Calculated properties

cubic Mg6PtO8 (space group Fm-3m); DFT (r2SCAN); density ρ: 5.15 g/cm³; cohesive energy: 5.10 eV/atom